DFT results

Crystal	Symmetry	System	Functional	Remark	Result
single N-for-O substitution in an amorphous oxide with cation composition In:Ga:Zn = 10:1:1	-	mean over sites	HSE06	a learned potential made the glass; not checked against measurements, and a related check on crystals missed; a single hole may be bound too weakly	donor ionization energy (+1/0) 0.41 eV; (0/-1) charge transition level below the CBM 0.39 eV; (+1/0) charge transition level above the VBM 1.65 eV; acceptor ionization energy (0/-1) 1.67 eV
amorphous HfO2 with 6.7 OH/nm²	-	reaction C3H9OSi* + H2 → C3H10OSi + H* at a full inhibitor layer of (dimethylamino)trimethylsilane (bound by SiMe3(NMe2) + H* → SiC3H9* + C2H7N; 2.5 per nm²), 1.19 nm² cell, gas at 10 Pa	transition-state theory on ωB97M-V//r²SCAN+rVV10	r2SCAN+rVV10 missed its lab check on layers' densities and losses; one patch of a glass that a learned potential made	Arrhenius activation energy Ea with the adsorbed state as initial state, T = 250 °C 1.74 eV; log10 of the forward rate constant from the adsorbed state (s⁻¹) at 250 °C -6.5; log10 of the backward rate constant (s⁻¹) at 250 °C 12.1; lg of the reactive collision probability at the surface at 250 °C -19.3
α-quartz GeO2	P3121	interstitial H, charge 0, spin 1/2, about C1 symmetry, nucleus: Ge with 3 O at 1.78 to 1.82 Å, with the most spin	PBEsol on HSE06 geometries	this charge is never the stable one; the sign means little, as η is near 1	nuclear quadrupole coupling constant CQ of ⁷³Ge 19.8 MHz
gaseous HfCl3(O2CH)⁺	-	doublet, cation of: trichloro(formato)hafnium	ωB97X-D3(BJ)	-	ZPE 0.751 eV; lowest harmonic wavenumber ν̃_min 50 cm-1; maximum harmonic vibrational wavenumber 3172 cm-1
amorphous InGaZnO4 generated with a cooling rate of 270 K/ps	-	H atom (of a hydroxyl; nearest O at 0.980 and 1.81 Å; its O has Ga at 1.87 Å (which has 4 O), Zn at 2.09 Å (5 O), Ga at 2.29 Å (5 O)) at interstitial H (charge -1; as a hydroxyl; nearest metals Ga at 2.3 Å, Ga at 2.3 Å, Zn at 2.4 Å, Zn at 2.5 Å and In at 3.2 Å)	HSE06 on r²SCAN geometries	such values missed their lab check, which had only other elements; a learned potential made the glass; metals trap two of the electrons, and in HSE06 such forms are almost never as stable as charge +1; includes a lasting rearrangement of the glass	²H quadrupole coupling constant C_Q 0.247 MHz; asymmetry ηQ of the quadrupole coupling tensor 0.07
4H-SiC	#186	nickel at an interstitial site	HSE06	a lower state may be missing; this method missed its lab check on levels	spectral width of the emission at T = 300 K (e⁻ capture, initial q = +1) 0.46 eV
hydroxylated α-Al2O3(0001) surface with 15.3 bridging OH groups per nm²	-	surface O atom (bonded to 2 H and 2 Al; donating an H bond to Br, donating 2 H bonds to O; level with the adsorbate-free surface's top heavy atom) beside reacted HBr (split into Br (with no bond to the surface) and H (on O)), coverage 0.73 per nm²	r²SCAN on r²SCAN+rVV10 geometries	other products may be lower	Bader effective charge of oxygen in the ground state -1.48 e; Bader charge on O in the core-hole state, including the charge of the hole -0.94 e
gas-phase reaction e + IF4 → IF3 + F⁺ + 2e	-	-	CCSD(T)//ωB97X-D3(BJ)	not checked against measurements	thermodynamic threshold energy at 0 K 19.15 eV
wurtzite GaN	P63mc	Sb on N's site, charge +2, spin 1, about C1 symmetry, nucleus: Ga with 3 N at 1.89 to 1.92 Å and 1 Sb at 2.47 Å, 2.47 Å from the atom with the most spin	DD-PBE0 on HSE06 geometries	the ground state is unsure; the isotropic part lacks core polarization	isotropic hf interaction constant a of ⁶⁹Ga -40.9 MHz; axial hyperfine coupling constant b of ⁶⁹Ga (with A∥ = a + 2b) 12.1 MHz
fluorinated wurtzite ZnO (10-10) surface with an F coverage of 11.9 nm⁻²	-	reaction Zn(C2H5)* + F* → Zn vacancy + ZnF(C2H5)(g) at a top Zn atom (originally bonded to 4 F and 1 O), 1.34 nm² cell	RPBE//r²SCAN+rVV10	not checked against measurements; the surface is metastable, as it has a lower form	ΔE_des of the etch product 0.33 eV
gas-phase dissociative ionization e⁻ + Si(iPr)Cl2 → SiCl2 + iPr⁺ + 2 e⁻	-	-	PBE0-D3(BJ)//ωB97X-D3(BJ)	not checked against measurements	thermodynamic threshold energy at 0 K 9.21 eV
Cl-atom loss on electron ionization of gaseous TeCl(NCO) (products: Te(NCO)⁺ + Cl + 2 e⁻)	-	-	PBE0-D3(BJ)//ωB97X-D3(BJ)	not checked against measurements	thermodynamic threshold energy at 0 K 11.24 eV
gas-phase dissociative ionization e⁻ + Hf(EtCp)(NMe2) → Hf(EtCp)⁺ + NMe2 + 2 e⁻	-	-	PBE0-D3(BJ)//ωB97X-D3(BJ)	not checked against measurements; a ground state's spin is unsure	thermodynamic threshold energy at 0 K 9.52 eV
amorphous In-Zn oxide (In:Zn = 2:1)	-	O atom (of a hydroxyl; neighbours In at 2.19 Å (which has 7 O), In at 2.29 Å (4 O), In at 2.43 Å (5 O); H at 1.000 Å; 1.0 Å from the defect) at interstitial H (charge -1; as a hydroxyl; nearest metals In at 2.5 Å, Zn at 2.6 Å, In at 2.7 Å, In at 2.9 Å and In at 2.9 Å)	HSE06 ΔSCF on r²SCAN geometries	a learned potential made the glass; it may ionize in a larger cell; metals trap two of the electrons, and in HSE06 such forms are almost never as stable as charge +1; includes a lasting rearrangement of the glass; without the cell's charged background, about 0.2 eV higher per unit of positive charge	O 1s core-level binding energy shift relative to the O average in the defect-free film 0.52 eV
amorphous In-Ga-Zn oxide (In:Ga:Zn = 4:1:1)	-	O atom (bonded to 2 In and 1 Ga; 3.63 Å from the defect) at interstitial H (charge -1; as a hydroxyl; nearest metals In at 2.4 Å, In at 2.5 Å, In at 2.8 Å, In at 2.9 Å and In at 2.9 Å)	HSE06 on r²SCAN geometries	such values missed their lab check; a learned potential made the glass; it may ionize in a larger cell; metals trap two of the electrons, and in HSE06 such forms are almost never as stable as charge +1; includes a lasting rearrangement of the glass	¹⁷O C_Q 4.32 MHz
bare TiN(100) slab	-	reaction MoO2Cl2 → MoO2Cl* + Cl* at a full inhibitor layer of butylphosphonic acid (bound by BuPO3H2 → PC4H10O3* + ½ H2; 5.6 per nm²), less one molecule per cell,, 1.78 nm² cell	optB88-vdW//r²SCAN+rVV10	not checked against measurements	transition-state energy referenced to the reactants at infinite separation 0.24 eV; ΔETS, inhibited minus uninhibited surface, each at its best site 3.72 eV; ΔEr for forming the adsorbed products from the non-interacting reactants -0.17 eV